[r²SCAN+rVV10//rev-vdW-DF2] the reaction HI* + Cl* → HCl* + I* on Mo(110) precovered with 8.9 Cl per nm², 1.12 nm² cell (remark: the same calculation in rev-vdW-DF2 missed its lab check on clean surfaces' barriers; the layer rearranges into a higher form than its reference, and a lower one may exist): activation barrier for the back reaction starting from separately adsorbed products = 0.92 eV